Calculated properties

At the transition-state theory on r2SCAN+rVV10 level, the reaction OH* + BuSH → SBu* + H2O (BuSH = butanethiol) on α-cristobalite SiO2(101) with 4.9 single silanols per nm² (1.63 nm² cell, gas at 10 Pa) (remark: this method missed its lab check on sticking probabilities) shows an Arrhenius activation energy for reaction from the adsorbed state (250 °C) of 1.48 eV, a log10(A / s⁻¹) for the reaction from the adsorbed state at 250 °C of 11.7, a log10 of the rate constant from the adsorbed state in s⁻¹ at 250 °C of -2.5, a common logarithm of the rate coefficient for the reverse process (per second) at 250 °C of 9.2 and a log10 of the reactive sticking probability at 250 °C of -14.3. At the transition-state theory on r2SCAN+rVV10 level, the reaction O-H* + Ru(EtCp)2 → O-Ru(EtCp)* + EtCpH (Ru(EtCp)2 = bis(ethylcyclopentadienyl)ruthenium) at a full inhibitor layer of (dimethylamino)trimethylsilane (bound by SiMe3(NMe2) + H* → SiC3H9* + C2H7N; 3.4 per nm²), less one molecule per cell, on non-crystalline TiO₂ with 4.1 surface OH groups per square nanometer (1.46 nm² cell, gas at 10 Pa) (remark: not checked against measurements; one patch of a glass that a learned potential made; with estimated vibrations) shows an Arrhenius activation energy for reaction from the adsorbed state (250 °C) of 2.03 eV, a log10(A / s⁻¹) for the reaction from the adsorbed state at 250 °C of 12.7, a log10 of the rate constant from the adsorbed state in s⁻¹ at 250 °C of -6.8, a common logarithm of the rate coefficient for the reverse process (per second) at 250 °C of 3.5, an Arrhenius activation energy for product desorption into the gas phase at 250 °C of 1.16 eV and a log10 of the attempt frequency for desorption of the volatile product in s⁻¹ at 250 °C of 18.3. According to transition-state theory on r2SCAN+rVV10, the reaction SiMe(NMe2)3 → C7H20N3Si* + H* (by C-H scission, on the surface's metal atoms; SiMe(NMe2)3 = tris(dimethylamino)(methyl)silane) on clean (100)-oriented TiN surface (1.16 nm² cell, gas at 10 Pa) (remark: this method missed its lab check on sticking probabilities) has an Arrhenius activation energy for reaction from the adsorbed state (250 °C) of 1.50 eV, a log10(A / s⁻¹) for the reaction from the adsorbed state at 250 °C of 12.7, a log10 of the rate constant from the adsorbed state in s⁻¹ at 250 °C of -1.8, a common logarithm of the rate coefficient for the reverse process (per second) at 250 °C of 1.0 and a log10 of the reactive sticking probability at 250 °C of -11.6. At the transition-state theory on optB88-vdW//r2SCAN+rVV10 level, the reaction Ru(EtCp)2 → C14H17Ru* + H* (by C-H scission; Ru(EtCp)2 = bis(ethylcyclopentadienyl)ruthenium) at a full inhibitor layer of methoxytrimethylsilane (bound by SiMe3(OMe) → SiC4H11O* + ½ H2; 2.5 per nm²), less one molecule per cell, on bare Ru(0001) (1.57 nm² cell, gas at 10 Pa) (remark: not checked against measurements; a higher saddle may lie on the way; with estimated vibrations) shows an Arrhenius activation energy for reaction from the adsorbed state (250 °C) of 0.75 eV, a log10 of the rate constant from the adsorbed state in s⁻¹ at 250 °C of 5.6, a common logarithm of the rate coefficient for the reverse process (per second) at 250 °C of 6.1 and a log10 of the reactive sticking probability at 250 °C of -3.4.